DFT results

Hg2Au2Ba3As4 (No. 164) was studied in HSE06, where its min. optical phonon freq. at Γ (imag. as negative) equals 23.48 cm^-1. LaFBr2 (No. 194) (uniaxially strained by -1.5% along [11-20]) was studied in rVV10, where its min. optical phonon freq. at Γ (imag. as negative) equals 20.50 cm^-1. Within r2SCAN, Rh5Ti (No. 65) (uniaxially strained by +2% along [001]) is found to have a min. optical phonon freq. at Γ (imag. as negative) of 125.0 cm^-1. Within r2SCAN, CaLa2CrO6 (R-3) (remark: doubtful: the run may have ended in a false, metastable or unconverged electronic or spin state) is found to have a min. optical phonon freq. at Γ (imag. as negative) of -660.3 cm^-1. Within PET-MAD-S 1.6 (machine-learned potential), HgCu2GeTe2SSe (No. 8) (uniaxially strained by -2.4% along [001]) is found to have a min. optical phonon freq. at Γ (imag. as negative) of 31.47 cm^-1. Al3OsMn2 (No. 123) was studied in r2SCAN (remark: doubtful), where its min. optical phonon freq. at Γ (imag. as negative) equals 127.8 cm^-1. magnesium boron nitride (No. 123) (uniaxially strained by -1% along [001]) was studied in PET-OMAD-S (machine-learned potential), where its min. optical phonon freq. at Γ (imag. as negative) equals 157.7 cm^-1. Within SevenNet-0 (machine-learned potential), Cu2Sr2SiGe (No. 187) is found to have a min. optical phonon freq. at Γ (imag. as negative) of 61.13 cm^-1.